First-principles data

r²SCAN+rVV10 gives LiIn2AsSe2 (I-4m2) a hole mass (in the ab plane) of 0.54 m_e and a hole mass (along c) of 0.97 m_e. r2SCAN gives KZn(HSO4)(SO4)·2H2O (P1) a hole mass (at 2° from a) of 7.2 m_e and a hole mass (at 17° from [011]) of 18 m_e. r2SCAN predicts that Na₃HoSc₂Se₆ (C2/m, No. 12) has a hole mass (along b) of 0.46 m_e, a hole mass (along a) of 0.46 m_e and a hole mass (normal to the ab plane) of 4.2 m_e. r2SCAN gives SrSiO3 (Pna21) a hole mass (along b) of 8.1 m_e, a hole mass (along a) of 14 m_e and a hole mass (along c) of 15 m_e. r2SCAN predicts that Zn3V2O8 (Cmce) has a hole mass (along a) of 1.3 m_e, a hole mass (along c) of 1.7 m_e and a hole mass (along b) of 5.3 m_e. r²SCAN+rVV10 predicts that Rb₂PaOCl₅ (I4mm, No. 107) has a hole mass (in the ab plane) of 12 m_e and a hole mass (along c) of 5.3 m_e. r²SCAN+rVV10 gives C₁₄H₄N₂O₈Zn₂ (P4₂/mnm, No. 136) a hole mass (in the ab plane) of 8.8 m_e and a hole mass (along c) of 25 m_e. r²SCAN+rVV10 gives Rb₂NaRhBr₆ (P-3m1, No. 164) a hole mass (in the ab plane) of 4.6 m_e and a hole mass (along c) of 5.6 m_e. r2SCAN gives RbTaB₂O₆ (Pmn2₁, No. 31) a hole mass (along c) of 1.8 m_e, a hole mass (along a) of 2.9 m_e and a hole mass (along b) of 3.4 m_e. r²SCAN+rVV10 gives C₁₆H₂₈O₂S₂Si₄ (P-1, No. 2) a hole mass (at 4° from a) of 4.6 m_e and a hole mass (at 13° from the normal to the ac plane) of 15 m_e. r²SCAN+U+rVV10 predicts that BaMnO2I (Cmcm) has a hole mass (along a) of 0.80 m_e, a hole mass (along c) of 0.97 m_e and a hole mass (along b) of 5.1 m_e. r²SCAN+rVV10 predicts that BaGa₂Se₂S₂ (Cccm, No. 66) has a hole mass (along b) of 0.38 m_e, a hole mass (along a) of 1.1 m_e and a hole mass (along c) of 10 m_e. r²SCAN+U gives CoMnB₂O₅ (P-1, No. 2) a hole mass (at 2° from a) of 2.4 m_e and a hole mass (at 14° from c) of 37 m_e. r²SCAN+rVV10 predicts that Na₃DyBr₆ (R3, No. 146) has a hole mass (in the ab plane) of 6.2 m_e and a hole mass (along c) of 2.7 m_e. r²SCAN+rVV10 predicts that C₁₄H₁₂BrNO₂ (Pc, No. 7) has a hole mass (along b) of 2.1 m_e. r²SCAN+rVV10 predicts that S (Cc, No. 9) has a hole mass (at 9° from c) of 0.65 m_e, a hole mass (along b) of 7.2 m_e and a hole mass (at 9° from the normal to the bc plane) of 8.1 m_e.